DFT results

According to r2SCAN+rVV10, RbTl2Sn2Cl7 (Imm2) has a per-atom electron population of the occupied Rb(4p) states of 6.0, a DOS-weighted average of E − E_VBM over occupied Rb 4p states of -10.48 eV, a per-atom electron population of the occupied Tl(6s) states of 1.9, a DOS-weighted average of E − E_VBM over occupied Tl 6s states of -4.14 eV, a per-atom electron population of the occupied Tl(6p) states of 0.8 and a per-atom electron population of the occupied Sn(5s) states of 1.8.

At the DFT (r2SCAN) level, Nb₄V₂Mo₃ (P3̄m1, trigonal) shows a per-atom electron population of the occupied Nb(4d) states of 4.3, an occupied Nb 4d band centre relative to EF of -2.01 eV, a per-atom electron population of the occupied V(3d) states of 3.8, an occupied V 3d band centre relative to EF of -1.39 eV, a per-atom electron population of the occupied Mo(4d) states of 5.3 and an occupied Mo 4d band centre relative to EF of -2.15 eV.

At the r2SCAN+rVV10 level, Rb₂ScUSe₄ (P2/m, monoclinic) shows a per-atom electron population of the occupied Rb(4p) states of 6.0, an occupied Rb 4p band centre relative to EF of -12.55 eV, a per-atom electron population of the occupied Sc(3d) states of 1.6, a per-atom electron population of the occupied U(6d) states of 2.1, a per-atom electron population of the occupied U(5f) states of 3.1 and an occupied U 5f band centre relative to EF of -0.47 eV.

According to r2SCAN+rVV10, Rb₂CeYSe₄ (P2/m, monoclinic) has a per-atom electron population of the occupied Se(4p) states of 4.9 and a DOS-weighted average of E − E_VBM over occupied Se 4p states of -2.76 eV.